Calculated properties

[vdW-DF-C09] Hf2 Pt2 Sr1 [I4/mmm]: DOS near EF (about ±0.2 eV) = 0.587 states/eV per atom